DFT results

## HfO2 (polar orthorhombic Pca2₁) doped with La on 6.25% of the cation sublattice and charge-balanced by vacancies on 1.56% of O sites, (001) film, +1% biaxial strain, Hf30La2O63 SQS cell, single domain, axis 1 = long axis, axis 3 ∥ P (fluorite reference)
r2SCAN+rVV10 results
e33 (clamped-ion): 0.56 C m⁻²
relaxed-ion minus clamped-ion piezoelectric constant e33: -2.30 C m⁻²
unrelaxed-ion elastic constant C33: 427 GPa

## wurtzite-type GaN with calcium substituted on 8.33% and tantalum on 4.17% of the cation sites, zero pressure, one Ga42Ca4Ta2N48 SQS, single-domain state
r2SCAN+rVV10 results
e33 (clamped-ion): -0.86 C m⁻²
relaxed-ion minus clamped-ion piezoelectric constant e33: 1.86 C m⁻²
unrelaxed-ion elastic constant C33: 414 GPa